crystal; space group; case; theory; remark; result; observed
SnSi₅Ge₆; C2, monoclinic; +2% biaxial strain in the (010) plane; GFN1-xTB (tight binding); doubtful: the gap is so narrow that the bands may be inverted; harmonic mean of the directional hole effective masses 0.175 m_0; -
AlYIn₂N₄; C2, monoclinic; -; DFT-LDA; -; average volume per atom 14 Å3/atom; -
SiO2; P6222; -; GGA-PBE; -; electron effective mass 0.52 m_0; SiO2 (amorphous): electron mass = 0.5 m_e (film, tunnelling effective mass, thermally grown thin oxide, Fowler-Nordheim tunnelling)
SrCaHfIrO6; I-4; -; MACE-MPA-0 (machine-learned potential); without LO-TO splitting; top zone-centre optical mode 752 cm-1; -